Crystal; System; Functional; Remark; Result
gas-phase abstraction Pt(CH3)3Cp + CH3 → Pt(CH2)(CH3)2Cp + CH4; -; PBE0-D3(BJ)//ωB97X-D3(BJ); the same calculation in ωB97M-V missed its lab check on transition metals' reaction enthalpies; molar reaction enthalpy ΔrH at T = 298 K -23.6 kJ/mol
protolytic elimination of HCl from MoCl2I3 + HI to form MoClI4 in the gas phase; -; ωB97M-V//ωB97X-D3(BJ); this method missed its lab check on transition metals' reaction enthalpies; "molar reaction enthalpy ΔrH at T = 298 K -4.7 kJ/mol; Gibbs free energy of reaction at 100 °C and 1 bar 1.6 kJ/mol; Gibbs free energy of reaction at 200 °C and 1 bar 3.7 kJ/mol; Gibbs free energy of reaction at 300 °C and 1 bar 5.8 kJ/mol; Gibbs free energy of reaction at 400 °C and 1 bar 7.9 kJ/mol"
gas-phase reaction Hf(CH3O)(MeCp)2(CH3) + Si(O)(OSiH3)2 → Hf(OSi(OSiH3)2(cyclo[C(CH3)CHCHCHCH]))(CH3O)(MeCp)(CH3); "second reactant: a molecular model of a silanone, which is an Si=O; surface modeled: silica"; PBE0-D3(BJ)//ωB97X-D3(BJ); not checked against measurements; molar reaction enthalpy ΔrH at T = 298 K -246.4 kJ/mol
the gas-phase abstraction AlH(CH3)2 + Br → AlH(CH2)(CH3) + HBr; -; PBE0-D3(BJ)//ωB97X-D3(BJ); -; molar reaction enthalpy ΔrH at T = 298 K 41.5 kJ/mol
gas-phase abstraction MoHCp(CO)3 + O → MoCp(CO)3 + OH; -; PBE0-D3(BJ)//ωB97X-D3(BJ); the same calculation in ωB97M-V missed its lab check on transition metals' reaction enthalpies; molar reaction enthalpy ΔrH at T = 298 K -144.6 kJ/mol
gas-phase oxidative addition Rh(EtCp) + HBr → RhH(EtCp)Br; -; PW6B95-D3(BJ)//ωB97X-D3(BJ); the same calculation in ωB97M-V missed its lab check on transition metals' reaction enthalpies; molar reaction enthalpy ΔrH at T = 298 K -217.7 kJ/mol
vapor-phase conversion of HfCl4 and In(CH3)3 into Hf(CH3)Cl3 and In(CH3)2Cl by exchange of ligands; -; PBE0-D3(BJ)//ωB97X-D3(BJ); not checked against measurements; molar reaction enthalpy ΔrH at T = 298 K 20.4 kJ/mol
the gas-phase protolysis Rh(EtCp)(CO)2 + CH3CH2OH → Rh(CH3CH2O)(CO)2 + EtCpH; EtCpH: 1-ethylcyclopentadiene; r²SCAN-D4//ωB97X-D3(BJ); the same calculation in ωB97M-V missed its lab check on transition metals' reaction enthalpies; molar reaction enthalpy ΔrH at T = 298 K 139.8 kJ/mol
the gas-phase protolysis Hf(N(CH3)2)4 + (CH3)3CNH2 → Hf((CH3)3CNH)(N(CH3)2)3 + HN(CH3)2; -; PW6B95-D3(BJ)//ωB97X-D3(BJ); the same calculation in ωB97M-V missed its lab check on transition metals' reaction enthalpies; molar reaction enthalpy ΔrH at T = 298 K -5.2 kJ/mol
gas-phase reaction RuCp2 + Si(NH2)(OSiH3)3 → Ru(NH2)Cp + Si(OSiH3)3(cyclo[CHCHCHCHCH]); "second reactant: a molecular model of an amino group on oxide; surface modeled: silicon oxynitride"; PW6B95-D3(BJ)//ωB97X-D3(BJ); not checked against measurements; molar reaction enthalpy ΔrH at T = 298 K 337.2 kJ/mol
protolytic elimination of HI from Ta(NH2)I4 + NH3 to form Ta(NH2)2I3 in the gas phase; -; ωB97M-V//ωB97X-D3(BJ); this method missed its lab check on transition metals' reaction enthalpies; "molar reaction enthalpy ΔrH at T = 298 K 18.8 kJ/mol; Gibbs free energy of reaction at 100 °C and 1 bar 15.2 kJ/mol; Gibbs free energy of reaction at 200 °C and 1 bar 13.4 kJ/mol; Gibbs free energy of reaction at 300 °C and 1 bar 11.4 kJ/mol; Gibbs free energy of reaction at 400 °C and 1 bar 9.1 kJ/mol"
gas-phase silylation Ir(cod)Cp + SiH4 → Ir(SiH3)(cod) + CpH; cod: 1,5-cyclooctadiene; PW6B95-D3(BJ)//ωB97X-D3(BJ); not checked against measurements; molar reaction enthalpy ΔrH at T = 298 K 196.5 kJ/mol
protolytic elimination of HF from WHF5 + H2 to form WH2F4 in the gas phase; -; CCSD(T)//ωB97X-D3(BJ); the same calculation in ωB97M-V missed its lab check on transition metals' reaction enthalpies; molar reaction enthalpy ΔrH at T = 298 K 71.3 kJ/mol
the gas-phase ligand exchange Al(CH3)2Cl + BCl3 → Al(CH3)Cl2 + BCl2CH3; -; ωB97M-V//ωB97X-D3(BJ); not checked against measurements; "molar reaction enthalpy ΔrH at T = 298 K -96.4 kJ/mol; Gibbs free energy of reaction at 100 °C and 1 bar -98.6 kJ/mol; Gibbs free energy of reaction at 200 °C and 1 bar -99.1 kJ/mol; Gibbs free energy of reaction at 300 °C and 1 bar -99.4 kJ/mol; Gibbs free energy of reaction at 400 °C and 1 bar -99.8 kJ/mol"
protolytic elimination of HI from SiH2I2 + CH3CH(CH3)OH to form SiH2IOCH(CH3)2 in the gas phase; -; r²SCAN-D4//ωB97X-D3(BJ); -; molar reaction enthalpy ΔrH at T = 298 K -29.2 kJ/mol
ligand exchange Co(acac)2 + SiH2Cl2 → Co(acac)Cl + SiH2ClOC(CH3)(CHC(CH3)(O)) in the gas phase; acac: acetylacetonate; PBE0-D3(BJ)//ωB97X-D3(BJ); not checked against measurements; molar reaction enthalpy ΔrH at T = 298 K 51.9 kJ/mol
gas-phase reaction between NbCl5 and SiHCl yielding the insertion product Nb(SiHCl2)Cl4; -; PW6B95-D3(BJ)//ωB97X-D3(BJ); "the same calculation in ωB97M-V missed its lab check on transition metals' reaction enthalpies; an atom bridges the metal and another atom in the product"; molar reaction enthalpy ΔrH at T = 298 K -198.0 kJ/mol
InF3 + Si2Cl6 → In(SiCl3)F2 + SiCl3F (silylation, gas phase); -; PBE0-D3(BJ)//ωB97X-D3(BJ); not checked against measurements; molar reaction enthalpy ΔrH at T = 298 K -138.2 kJ/mol
ligand exchange Cu(acac)2 + SiH2I2 → Cu(acac)I + SiH2IOC(CH3)(CHC(CH3)(O)) in the gas phase; acac: acetylacetonate; ωB97M-V//ωB97X-D3(BJ); not checked against measurements; "molar reaction enthalpy ΔrH at T = 298 K -7.6 kJ/mol; Gibbs free energy of reaction at 100 °C and 1 bar -14.6 kJ/mol; Gibbs free energy of reaction at 200 °C and 1 bar -16.4 kJ/mol; Gibbs free energy of reaction at 300 °C and 1 bar -18.1 kJ/mol; Gibbs free energy of reaction at 400 °C and 1 bar -19.9 kJ/mol"
the gas-phase protolysis SiCl(CH3)3 + CH3CH2OH → SiCl(CH3)2(OCH2CH3) + CH4; -; PBE0-D3(BJ)//ωB97X-D3(BJ); -; molar reaction enthalpy ΔrH at T = 298 K -105.1 kJ/mol
the gas-phase ligand exchange Pt(CH3)2(cod) + AlI3 → Pt(CH3)(cod)I + Al(CH3)I2; cod: 1,5-cyclooctadiene; PBE0-D3(BJ)//ωB97X-D3(BJ); not checked against measurements; molar reaction enthalpy ΔrH at T = 298 K -24.1 kJ/mol
gas-phase protolysis Rh(EtCp)(cod) + HI → Rh(cod)I + EtCpH; EtCpH: 1-ethylcyclopentadiene, cod: 1,5-cyclooctadiene; r²SCAN-D4//ωB97X-D3(BJ); the same calculation in ωB97M-V missed its lab check on transition metals' reaction enthalpies; molar reaction enthalpy ΔrH at T = 298 K 52.1 kJ/mol
the gas-phase protolysis Ti(CH3)Cl3 + HCOOH → Ti(HCOO)Cl3 + CH4; -; r²SCAN-D4//ωB97X-D3(BJ); the same calculation in ωB97M-V missed its lab check on transition metals' reaction enthalpies; molar reaction enthalpy ΔrH at T = 298 K -148.9 kJ/mol
the gas-phase protolysis Ir(OH)2F4 + H2O → Ir(OH)3F3 + HF; -; ωB97M-V//ωB97X-D3(BJ); "this method missed its lab check on transition metals' reaction enthalpies; strong spin-orbit coupling is left out"; "molar reaction enthalpy ΔrH at T = 298 K -22.9 kJ/mol; Gibbs free energy of reaction at 100 °C and 1 bar -14.3 kJ/mol; Gibbs free energy of reaction at 200 °C and 1 bar -12.0 kJ/mol; Gibbs free energy of reaction at 300 °C and 1 bar -9.9 kJ/mol; Gibbs free energy of reaction at 400 °C and 1 bar -7.8 kJ/mol"
formation of TaBr4 and GeH3Br from TaBr5 and GeH3 via gas-phase abstraction; -; PBE0-D3(BJ)//ωB97X-D3(BJ); "the same calculation in ωB97M-V missed its lab check on transition metals' reaction enthalpies; strong spin-orbit coupling is left out"; molar reaction enthalpy ΔrH at T = 298 K -76.7 kJ/mol
gas-phase abstraction Ru(cymene)(chd) + CH3 → Ru(cyclo[CH2CHCHCHCHCH])(cymene) + CH4; chd: 1,3-cyclohexadiene, cymene: p-cymene; PBE0-D3(BJ)//ωB97X-D3(BJ); the same calculation in ωB97M-V missed its lab check on transition metals' reaction enthalpies; molar reaction enthalpy ΔrH at T = 298 K -78.0 kJ/mol
protolytic cleavage of a ligand from ScBr3 by HN(CH3)2 yielding Sc(N(CH3)2)Br2 and HBr in the gas phase; -; ωB97M-V//ωB97X-D3(BJ); this method missed its lab check on transition metals' reaction enthalpies; "molar reaction enthalpy ΔrH at T = 298 K 75.4 kJ/mol; Gibbs free energy of reaction at 100 °C and 1 bar 80.6 kJ/mol; Gibbs free energy of reaction at 200 °C and 1 bar 82.0 kJ/mol; Gibbs free energy of reaction at 300 °C and 1 bar 83.3 kJ/mol; Gibbs free energy of reaction at 400 °C and 1 bar 84.5 kJ/mol"
the gas-phase protolysis HfI4 + HCOOH → Hf(HCOO)I3 + HI; -; r²SCAN-D4//ωB97X-D3(BJ); the same calculation in ωB97M-V missed its lab check on transition metals' reaction enthalpies; molar reaction enthalpy ΔrH at T = 298 K -13.4 kJ/mol
CoCl2 + Si2H6 → Co(SiH3)2Cl2 (gas phase, oxidative addition); -; ωB97M-V//ωB97X-D3(BJ); "this method missed its lab check on transition metals' reaction enthalpies; a species has a lower, rearranged form; the bond is only partly broken in the product; a species is a high-lying doublet, not what would really form"; "molar reaction enthalpy ΔrH at T = 298 K 58.3 kJ/mol; Gibbs free energy of reaction at 100 °C and 1 bar 115.9 kJ/mol; Gibbs free energy of reaction at 200 °C and 1 bar 131.4 kJ/mol; Gibbs free energy of reaction at 300 °C and 1 bar 146.7 kJ/mol; Gibbs free energy of reaction at 400 °C and 1 bar 161.8 kJ/mol"
the gas-phase protolysis MoH2Cl3 + H2 → MoH3Cl2 + HCl; -; r²SCAN-D4//ωB97X-D3(BJ); the same calculation in ωB97M-V missed its lab check on transition metals' reaction enthalpies; molar reaction enthalpy ΔrH at T = 298 K 98.3 kJ/mol
the gas-phase ligand exchange MoO2Br2 + GeH4 → MoH(O)2Br + GeH3Br; -; CCSD(T)//ωB97X-D3(BJ); not checked against measurements; molar reaction enthalpy ΔrH at T = 298 K 65.9 kJ/mol
the gas-phase insertion ZrCl4 + GeH2 → Zr(GeH2Cl)Cl3; -; ωB97M-V//ωB97X-D3(BJ); "this method missed its lab check on transition metals' reaction enthalpies; the bond is only partly broken in the product"; "molar reaction enthalpy ΔrH at T = 298 K -87.7 kJ/mol; Gibbs free energy of reaction at 100 °C and 1 bar -34.0 kJ/mol; Gibbs free energy of reaction at 200 °C and 1 bar -19.2 kJ/mol; Gibbs free energy of reaction at 300 °C and 1 bar -4.6 kJ/mol; Gibbs free energy of reaction at 400 °C and 1 bar 10.0 kJ/mol"